{"compound": "SnHgSeTe", "space_group": "Pm", "system": "-0.8% biaxial strain in the (100) plane", "method": "rVV10", "d_max from Te to its first coordination shell [angstrom]": 3.330, "perpendicular strain ε_⊥ along the (100) normal [%]": 0.982}